A C atom (in C2H6Al; bonded to 3 H and Al; one of 2 alike) of the adsorbed product of the step O-SiMe3* + AlMe3 → O-AlMe2* + SiMe4 (earlier: SiMe3(NMe2) binds at O-H and loses NMe2 as HNMe2) on α-cristobalite SiO2(101) with 4.9 single silanols per nm² (coverage 0.61 per nm²) was studied in r2SCAN ΔSCF on r2SCAN+rVV10 geometries (remark: its lab check passed, but had no case like this; the product may have lower forms), where its C 1s XPS binding energy referred to the vacuum level of the surface before adsorption and calibrated to a single measured peak equals 289.08 eV.